[r2SCAN+U+rVV10] Mn₄NCl₅ (R3, rhombohedral): maximum local magnetic moment = 3.99 μB, saturation magnetisation μ_0M_s = 0.00 T, lowest energy among non-FM spin configurations, referenced to FM = -79.2 meV per magnetic atom
[r2SCAN+rVV10] vanadium oxydibromide (VOBr₂) (Imm2, orthorhombic): maximum local magnetic moment = 0.70 μB, saturation magnetisation μ_0M_s = 0.00 T, lowest energy among non-FM spin configurations, referenced to FM = -2 meV per magnetic atom
[r2SCAN+U+rVV10] FeMoCl₆ (R3, rhombohedral): maximum local magnetic moment = 4.01 μB, saturation magnetisation μ_0M_s = 0.13 T, lowest energy among non-FM spin configurations, referenced to FM = -116 meV per magnetic atom
[r2SCAN] LiMn2HS2 (I-4m2): maximum local magnetic moment = 3.67 μB, saturation magnetisation μ_0M_s = 0.00 T, lowest energy among non-FM spin configurations, referenced to FM = -395 meV per magnetic atom
[r2SCAN+rVV10] CsTi₂ICl₄ (C2/m, monoclinic): maximum local magnetic moment = 1.38 μB, saturation magnetisation μ_0M_s = 0.00 T, lowest energy among non-FM spin configurations, referenced to FM = -106 meV per magnetic atom
[r2SCAN+U] Ag₃Ni₂F₇ (C2/m, monoclinic): maximum local magnetic moment = 1.71 μB, saturation magnetisation μ_0M_s = 0.00 T, lowest energy among non-FM spin configurations, referenced to FM = -18.9 meV per magnetic atom
[PBE] BaMnFe₂O₆ (C2/m, monoclinic): maximum local magnetic moment = 3.60 μB, saturation magnetisation μ_0M_s = 0.25 T, lowest energy among non-FM spin configurations, referenced to FM = -138 meV per magnetic atom
[PBE] CeB3C3 (Pm-3n): maximum local magnetic moment = 0.87 μB, saturation magnetisation μ_0M_s = 0.20 T, magnitude of the spin polarisation P at the Fermi energy = 100 %, lowest energy among non-FM spin configurations, referenced to FM = 42 meV per magnetic atom
[r2SCAN] Sr₃PbNiO₆ (R3̄c, rhombohedral): maximum local magnetic moment = 1.61 μB, saturation magnetisation μ_0M_s = 0.00 T, lowest energy among non-FM spin configurations, referenced to FM = -2 meV per magnetic atom
[r2SCAN+U] BaNi3V2O8(OH)2 (R-3m) (remark: the magnetic order is undecided): maximum local magnetic moment = 1.67 μB, saturation magnetisation μ_0M_s = 0.34 T, lowest energy among non-FM spin configurations, referenced to FM = 0.0 meV per magnetic atom
[PBE] BaU₂Te₆ (Immm, orthorhombic): maximum local magnetic moment = 2.29 μB, saturation magnetisation μ_0M_s = 0.00 T, magnitude of the spin polarisation P at the Fermi energy = 0.0 %, lowest energy among non-FM spin configurations, referenced to FM = -1 meV per magnetic atom
[r2SCAN] Sr2LaTi2O7 (I4mm) (remark: the magnetic order is undecided): maximum local magnetic moment = 0.33 μB, saturation magnetisation μ_0M_s = 0.00 T, magnitude of the spin polarisation P at the Fermi energy = 0.0 %, lowest energy among non-FM spin configurations, referenced to FM = -1 meV per magnetic atom
[r2SCAN] LuFe2Ga2 (I4/mmm) (remark: the magnetic order is undecided): maximum local magnetic moment = 2.58 μB, saturation magnetisation μ_0M_s = 0.64 T, magnitude of the spin polarisation P at the Fermi energy = 10 %, lowest energy among non-FM spin configurations, referenced to FM = 1.8 meV per magnetic atom
[r2SCAN] hexavanadium tridecaoxide (V₆O₁₃) (Cm, monoclinic): maximum local magnetic moment = 1.31 μB, saturation magnetisation μ_0M_s = 0.20 T, magnitude of the spin polarisation P at the Fermi energy = 100 %, lowest energy among non-FM spin configurations, referenced to FM = 6 meV per magnetic atom
[r2SCAN+U] Ba₂CoTaO₆ (P4/mbm, tetragonal): maximum local magnetic moment = 2.84 μB, saturation magnetisation μ_0M_s = 0.00 T, lowest energy among non-FM spin configurations, referenced to FM = -155 meV per magnetic atom
[r2SCAN] Gd₆FeCuCd (Immm, orthorhombic): maximum local magnetic moment = 7.42 μB, saturation magnetisation μ_0M_s = 2.21 T, magnitude of the spin polarisation P at the Fermi energy = 5 %
[r2SCAN+rVV10] Mn4P2Se (R3m): maximum local magnetic moment = 4.12 μB, saturation magnetisation μ_0M_s = 0.00 T, magnitude of the spin polarisation P at the Fermi energy = 75 %, lowest energy among non-FM spin configurations, referenced to FM = -230 meV per magnetic atom
[r2SCAN] MnCoP (P4/nmm): maximum local magnetic moment = 3.43 μB, saturation magnetisation μ_0M_s = 0.00 T, magnitude of the spin polarisation P at the Fermi energy = 0.0 %, lowest energy among non-FM spin configurations, referenced to FM = -48 meV per magnetic atom; vs experiment: MnCoP (Pnma): saturation moment per atom 1 μB (approximate)
[r2SCAN+U] Na5Mn4O10 (P1): maximum local magnetic moment = 3.31 μB, saturation magnetisation μ_0M_s = 0.00 T, lowest energy among non-FM spin configurations, referenced to FM = -3 meV per magnetic atom
[r2SCAN] KIrF5 (C2/c) (remark: the magnetic order is undecided): maximum local magnetic moment = 0.49 μB, saturation magnetisation μ_0M_s = 0.00 T, lowest energy among non-FM spin configurations, referenced to FM = -1 meV per magnetic atom
[r2SCAN+U] Ba₂SrCoO₄ (C2/c, monoclinic) (remark: the magnetic order is undecided): maximum local magnetic moment = 2.30 μB, saturation magnetisation μ_0M_s = 0.25 T, lowest energy among non-FM spin configurations, referenced to FM = 0.0 meV per magnetic atom
[r2SCAN+U] FeVF6 (R-3): maximum local magnetic moment = 4.08 μB, saturation magnetisation μ_0M_s = 0.35 T, lowest energy among non-FM spin configurations, referenced to FM = -58 meV per magnetic atom
[r2SCAN] U₃Rh₄Ge₄ (I4̄3m, cubic): maximum local magnetic moment = 2.68 μB, saturation magnetisation μ_0M_s = 0.54 T, magnitude of the spin polarisation P at the Fermi energy = 86 %, lowest energy among non-FM spin configurations, referenced to FM = 70 meV per magnetic atom
[r2SCAN] YbReB₄ (Cmmm, orthorhombic): maximum local magnetic moment = 0.24 μB, saturation magnetisation μ_0M_s = 0.04 T, magnitude of the spin polarisation P at the Fermi energy = 65 %, lowest energy among non-FM spin configurations, referenced to FM = 3 meV per magnetic atom